First-principles data

Formula; Space group; System; Theory; Remark; Result
Ti3Co2Pd2As4; Pm; Ir atom occupying a Pd lattice site (10-fold site), 1 in 6; HSE06 hybrid DFT; -; substitution energy 0.65 eV
AgCu; R-3m; -; r2SCAN meta-GGA; -; mean density of states in a window of roughly ±0.4 eV centred on EF 0.288 states/eV per atom
InGa3As2Sb2; Cmm2; Ge atom occupying an As lattice site, 25% Ge; HSE06 hybrid DFT; -; calculated E_LUMO − E_HOMO 0.000 eV
InSbCl6; P312; neutral Sb interstitial, 24-atom cell; mBEEF; doubtful; "net spin magnetization integrated over the cell 0.333 Bohr magnetons; max. atomic spin moment ms 0.062 Bohr magnetons"
MgYZn(10-10) slab; P-62m; 19.3 Å film; GGA-PBEsol; -; mean density of states in a window of roughly ±0.2 eV centred on EF 0.934 states/eV per atom
BaPd2Ga; P63/mmc; (10-10) surface, 11.4 Å film; GGA-PBEsol; -; work function 3.24 eV
BaCoTe2O8; C2/m; -; r2SCAN meta-GGA; doubtful; direction-averaged hole mass mh (harmonic mean) 3.034 m₀
YNb2B6(10-10) slab; P6/mmm; 4.7 Å film; HISS; doubtful: it includes the strain energy of another functional's geometry; surface energy 4.33 J/m²